Q: What does ωB97X-D3(BJ) give for gaseous MgCp(NHtBu)⁺ (doublet, cation of: (tert-butylamido)(cyclopentadienyl)magnesium)?
A: The q_Hirshfeld(Mg) is 0.62 e, the net Hirshfeld charge on the C₅H₅ ligand is -0.07 e, the Hirshfeld population charge on the tert-butylamido ligand is 0.45 e, the Hirshfeld Nα − Nβ for the Mg atom is 0.03, the integrated spin density on the cyclopentadienyl moiety (Hirshfeld partitioning) is 0.01 and the Hirshfeld spin population on the t-BuNH ligand is 0.96.

Q: What does ωB97X-D3(BJ) give for gaseous Mg(NEtMe)2⁺ (doublet, cation of: bis(ethylmethylamido)magnesium)?
A: The q_Hirshfeld(Mg) is 0.65 e, the least positive Hirshfeld charge on one ethylmethylamido ligand is -0.13 e, the most positive Hirshfeld charge on one ethylmethylamido ligand is 0.48 e, the Hirshfeld Nα − Nβ for the Mg atom is 0.03, the lowest Hirshfeld spin population on one ethylmethylamido ligand is 0.02 and the highest Hirshfeld spin population on one ethylmethylamido ligand is 0.96.